Simulation summary

1. Ta2AlC [P63/mmc], zirconium-on-tantalum substitution: r2SCAN (remark: not checked against measurements) solution energy (against bulk Zr and bulk Ta) -0.41 eV
2. TaN (tantalum nitride) [P-6m2], manganese-on-nitrogen substitution, rich limits set by the pure elements or spontaneous vacancies, ignoring other compounds: r2SCAN (remark: not checked against measurements) solution energy (Ta-rich, Mn from bulk Mn) 5.74 eV, solution energy (N-rich, Mn from bulk Mn) 8.39 eV
3. Ta [P42/mnm], interstitial Mn: optB86b-vdW on r²SCAN geometries (remark: not checked against measurements) solution energy (against bulk Mn) 1.51 eV
4. Ga atom dissolved interstitially in amorphous Ru70Ta30, relaxed from the largest voids, mean over sites: r2SCAN (remark: not checked against measurements; a learned potential made the glass) solution energy (against bulk Ga) -0.49 eV
5. NiSi2 (nickel disilicide) [Fm-3m], germanium-on-silicon substitution, rich limits set by the pure elements or spontaneous vacancies, ignoring other compounds: optB86b-vdW on r²SCAN geometries (remark: not checked against measurements) solution energy (Ni-rich, Ge from bulk Ge) -0.09 eV, solution energy (Si-rich, Ge from bulk Ge) 0.40 eV
6. ZrN (zirconium nitride) [Fm-3m], Br bound to the Zr vacancy, Br next to 6 N and 4 Zr, including the vacancy's formation, Br taken from Br2 gas, removed Zr referred to the pure element: r²SCAN+rVV10 on rescaled r²SCAN geometries (remark: not checked against measurements) solution energy (without zero-point energy) 6.77 eV, solution energy (with zero-point energy from r2SCAN) 6.80 eV
7. NbB2 (niobium diboride) [P6/mmm], osmium-on-niobium substitution: PBEsol on r²SCAN geometries (remark: not checked against measurements) solution energy (against bulk Os and bulk Nb) 3.71 eV
8. Ta2C (tantalum hemicarbide) [P-3m1], osmium-on-tantalum substitution, rich limits set by the pure elements or spontaneous vacancies, ignoring other compounds: RPBE on r²SCAN geometries (remark: not checked against measurements) solution energy (Ta-rich, Os from bulk Os) 1.78 eV, solution energy (C-rich, Os from bulk Os) 0.79 eV
9. Ti (titanium) [P63/mmc], substitutional antimony impurity: r2SCAN (remark: not checked against measurements) solution energy (against bulk Sb) -1.34 eV
10. Ni3Si (trinickel silicide) [Pm-3m], tin-on-nickel substitution, rich limits set by the pure elements or spontaneous vacancies, ignoring other compounds: r2SCAN (remark: not checked against measurements) solution energy (Ni-rich, Sn from bulk Sn) 1.97 eV, solution energy (Si-rich, Sn from bulk Sn) 1.39 eV
11. Rh atom dissolved interstitially in amorphous Ge2As3Se5, charge +1, Fermi level at mid-gap, mean over cells' lowest sites: HSE06 on r²SCAN geometries (remark: not checked against measurements; a learned potential made the glass; the guest binds to a flaw of the glass in some cells) solution energy (against a free Rh atom) -4.87 eV
12. Ti2AlN [P63/mmc], F bound to the Ti vacancy, F next to 1 Al and 2 Ti, including the vacancy's formation, F taken from F2 gas, removed Ti referred to the pure element: r²SCAN+rVV10 on rescaled r²SCAN geometries (remark: not checked against measurements) solution energy (without zero-point energy) 0.03 eV, solution energy (with zero-point energy from r2SCAN) 0.07 eV